Calculated properties

At the r²SCAN level, the cubic Laves phase lanthanum dialuminide (311) surface shows a workfunction of 3.22 eV.

At the r²SCAN level, the YLaO2 (02-21) surface (space group R-3m) shows a surface energy per unit area of 0.78 J/m2.

According to r2SCAN+rVV10, tetrafluoroammonium tetrafluoroborate (space group Pbcm) has a mass density of 2.53 g cm⁻³, a formation energy ΔE_cp relative to the most competing phases of -151 meV atom⁻¹ and a cohesive energy of 3.42 eV per atom.

At the G₀W₀@r2SCAN, before the exciton level, Mo2Hg2O7 (space group P2/c) shows a calculated G0W0 band gap without excitonic effects of 3.77 eV.